Simulation summary

| Crystal | Method | Remark | Thermochemical threshold at 0 K [eV] |
|---|---|---|---|
| dissociative ionization of gaseous Ga(NH2) by electron impact yielding Ga⁺ + NH2 + 2 e⁻ | PBE0-D3(BJ)//ωB97X-D3(BJ) | not checked against measurements | 9.61 |